DFT results

At the HSE06 level, manganese on the silicon site (MnSi) in 3C-SiC (3C polytype, charge -1, spin 2, about Cs symmetry, nucleus: Si with 4 C at 1.86 to 1.90 Å, 3.07 Å from the atom with the most spin, mean of 4 alike, the lower in isotropic coupling's size of 2 such) (remark: the isotropic part lacks core polarization) shows an isotropic ²⁹Si hyperfine coupling a of -7.43 MHz and an axial ²⁹Si hyperfine coupling b (A∥ = a + 2b) of -0.58 MHz.